{"compound": "Ru on Mo's site beside an adatom of H in free-standing monolayer 2H-MoS2", "method": "r2SCAN+rVV10", "remark": "not checked against measurements", "formation energy when neutral (from hcp Ru, H2 gas and bcc Mo) [eV]": 3.21}
{"compound": "wurtzite GaN", "space_group": "P6_3mc, no. 186", "system": "substitutional B on the N site, orientation-averaged, 1E20 defects/cm3, defect charge -1 e, 1 unpaired e⁻, free-carrier scattering not included", "method": "HSE06 (partly with r2SCAN force constants) + T-matrix and Boltzmann transport", "remark": "the same calculation in r2SCAN missed its lab check on dopants that give free carriers; the defect's scattering is probably a little low; leaves out scattering by the defect's spin or reorientation; the change in the bonds probably reaches beyond the atoms calculated; from a small supercell, whose images affect the defect strongly", "relative lowering of the 300 K lattice thermal conductivity [%]": 61, "defect-induced thermal resistivity at 300 K [m K/kW]": 6.5}